Computed values

Q: What does r2SCAN give for Sr2Bi2O7 in C2/m?
A: The Voigt–Reuss–Hill shear modulus is 17.63 GPa, the Hill-averaged Young's modulus is 48.70 GPa, the ν_VRH is 0.381, the longitudinal wave velocity of the polycrystalline aggregate is 4.100 km/s and the polycrystalline shear wave velocity is 1.799 km/s.

Q: What does HSE06 give for NaMg2AlSeS3 in Cm (-2% biaxial strain in the (010) plane) (remark: doubtful)?
A: The reciprocal of the direction-averaged inverse hole effective mass is 1.639 m_e.

Q: What does HSE06 give for MgScAlTe4 in I-4 (+0.5% uniaxial strain along [110])?
A: The unit-cell edge length c is 12.58 Å, the mass density is 4.131 g cm⁻³, the avg. NN distance rNN is 2.681 Å, the shortest Sc–neighbor distance in the first coordination shell is 2.799 Å, the maximum distance from Sc to its first-shell neighbors is 2.801 Å and the average lateral strain is -0.146 %.

Task: estimate the PBEsol result for RhIn3 in P4_2/mnm (biaxial ε∥ = +1.5%, (110) plane).
Answer: N(E) within ~0.4 eV of EF 0.346 states/eV per atom, strain energy Es 4.832 meV atom⁻¹ and average in-plane stress (tensile positive) 2.313 GPa